Simulation summary

Calculations on the HgZnSSe (112̄0) surface [R3m] (6.2 Å film) with GGA-PBE yield a mean distance to the nearest neighbour of 2.390 Å, a distance between the film's outermost nuclei of 4.510 Å and a shortest distance between two atoms of 2.279 Å.
Calculations on Sn_Se⁰ (site 2 of 3) in ordered SnS₀.₅Se₁.₅ [Pm] (24-atom cell, from the pure elements) with PBE+D3 (remark: doubtful: it includes the strain energy of another functional's geometry) yield a defect formation energy of 1.0 eV.
Calculations on CdGeSe₂ [R3m] with rev-vdW-DF2 yield an energy of formation of -0.2 eV/atom.
Calculations on Hf_W in TaWN₂ [Pmm2] (under +1% of biaxial strain in the (010) plane ({11-20} on the underlying hexagonal axes), 12.5% Hf) with GGA-PBE yield a density of states within about 0.4 eV of the Fermi level of 0.349 states/eV per atom.
With DFT-LDA, we obtain for Fe_Ga (site 1 of 4) in InGa₄AlP₆ [P3m1] (1 in 12) (remark: doubtful: it includes the strain energy of another functional's geometry) a substitution energy of 2.0 eV.
Calculations on the (110) surface of zinc-blende FeN [F-43m] (7.5 Å film) with revPBE (remark: doubtful) yield a work function of 4.8 eV.
Calculations on a two-dimensional structure of MnNi₂Cl₆ [C2/m] (1 layer) with rev-vdW-DF2 yield a mean distance to the nearest neighbour of 2.404 Å, a height between the outermost atoms of 2.802 Å, a lattice constant a of 3.505 Å and a lattice constant b of 18.21 Å.
Calculations on NdAlO₃ (neodymium aluminate) [R3̄c] with r2SCAN+rVV10 yield a largest spin moment on one atom of 2.697 μB.